Simulation summary

[Mn(C₃H₂O₄)(H₂O)₄](aq), octahedral, sextet, ligand bound by 2 carboxyl O; ligand, in any protonation state: malonate | ωB97M-V/SMD//B3LYP-D4 with no outer waters | lowest Wiberg bond index (WBI) among the Mn–carboxyl O bonds 0.20 | largest Wiberg bond index between Mn and a carboxyl O of the ligand 0.21 | Mn–Ow Wiberg bond index (min) 0.13 | largest Mn–water Wiberg bond order 0.14
aqueous-phase [Mn(C₂H₃O₂)(H₂O)₄]+, distorted octahedral, sextet, ligand bound by 2 carboxyl O; ligand, in any protonation state: acetate | ωB97M-V/SMD//B3LYP-D4 with no outer waters | lowest Wiberg bond index (WBI) among the Mn–carboxyl O bonds 0.15 | largest Wiberg bond index between Mn and a carboxyl O of the ligand 0.16 | Mn–Ow Wiberg bond index (min) 0.15 | largest Mn–water Wiberg bond order 0.16